Calculated properties

1. gaseous CdBr2, name: cadmium dibromide: r2SCAN-D4//ωB97X-D3(BJ) (remark: not checked against measurements; this method's vertical and adiabatic electronic energies are in an impossible order, so at least one is poor) IE_ad 10.08 eV
2. gaseous Se(NH2)(NEt2), name: amido(diethylamido)selenium: B2GP-PLYP-D3(BJ)//ωB97X-D3(BJ) (remark: not checked against measurements; the ion is at best metastable) IE_ad 7.18 eV, EA (adiabatic) -0.06 eV, E(neutral) − E(anion) at the anion's equilibrium geometry 1.42 eV